First-principles data

With GGA-PBEsol, we obtain for the (110) surface of tetragonal CoNi$_{2}$Zn (space group P4/mmm, tetragonal) (3.6-Å-thick slab) a surface formation energy of 2.20 J/m2.

Calculations on a Na$_{V}$ center in cubic VRh$_{3}$ (space group Pm-3m, cubic) (site fraction 1/8) with r²SCAN yield a cell length a of 3.785 angstrom, a mean dopant–neighbour distance over the 12 closest atoms of 2.748 angstrom and a relative change in volume per atom of 0.893 %.

Calculations on the (110) surface of cubic WO$_{2}$ (space group Fm-3m, cubic) (13.8-Å-thick slab) with GGA-PBEsol yield a surface formation energy of 0.88 J/m2.

With PET-OMat-S (machine-learned potential), we obtain for tetragonal ordered Mo$_{0.5}$W$_{2.5}$Si (space group P-4m2, tetragonal) a volume of 15.1 Å^3/atom.

With GGA-PBEsol, we obtain for rhombohedral ordered CrTa$_{0.5}$Nb$_{0.5}$C$_{2}$ (space group R-3m, rhombohedral) a density of states within about 0.2 eV of the Fermi energy of 0.601 states/eV per atom, a DOS spin polarization near E$_{F}$ of 36.41 %, a G$_{VRH}$ of 182.6 GPa, a polycrystalline Young's modulus (Hill) of 452.2 GPa, a c$_{11}$ of 507.1 GPa and a c$_{12}$ of 180.7 GPa.

With WC, we obtain for the (001) surface of tetragonal ordered Ba$_{0.5}$Sr$_{0.5}$ (space group I4$_{1}$/amd, tetragonal) (9.6-Å-thick slab) a surface formation energy of 0.65 J/m2.

With rVV10, we obtain for monoclinic ordered MnClBr$_{0.5}$I$_{0.5}$ (space group Cm, monoclinic) a max. atomic spin moment m$_{s}$ of 4.472 Bohr magnetons.

With TASK, we obtain for the (010) surface of Ga2AlP3 (space group Cc) (5.8 Å film) a computed band-gap energy of 1.17 eV.

With HISS, we obtain for trigonal Rb$_{2}$LiRhH$_{6}$ (space group P-3m1, trigonal) a computed minimum direct energy gap of 5.141 eV and a directionally averaged hole effective mass (harmonic mean) of 1.897 m_e.

Calculations on a Bi$_{Sb}$ center in trigonal Zr$_{6}$PtSb$_{2}$ (space group P31m, trigonal) (site fraction 1/12) with SCAN+rVV10 yield a density of states within about 0.4 eV of the Fermi energy of 0.687 states/eV per atom.

Calculations on tetragonal TaRh$_{2}$ (space group I4$_{1}$/amd, tetragonal) with HSE (remark: doubtful: it includes the strain energy of another functional's geometry) yield a formation energy from the elements of -0.79 eV atom⁻¹.

With HISS, we obtain for a V$_{Mn}$[0] center in monoclinic NaMnO$_{4}$ (space group P2$_{1}$/c, monoclinic) (simulation box of 24 atoms) (remark: doubtful) a computed max. energy gap near E$_{F}$ of 1.184 eV.

Calculations on Zr substituting for Ti (site 4 of 4) in Hf3Ti4N7 (space group I4mm) (25% Zr) with AM05 yield a density of states within about 0.4 eV of the Fermi energy of 0.365 states/eV per atom.

Calculations on an O$_{N}$ center (site 2 of 2) in orthorhombic Mo$_{4}$N$_{3}$ (space group Imm2, orthorhombic) (16.7% O doping) with PBEsol+DMFT yield a largest lasting magnetic moment of any d shell in the paramagnetic regime of 0.099 Bohr magnetons and a maximum instantaneous local moment of a d shell of 1.720 Bohr magnetons.

Calculations on TiPd2Zn3 (space group P4mm) with GGA-PBEsol yield a net magnetic moment μ of 0.08 μB/atom.

With N12, we obtain for orthorhombic Co$_{6}$Ga$_{5}$Al (space group Cmmm, orthorhombic) a computed band-gap energy of 0.00 eV.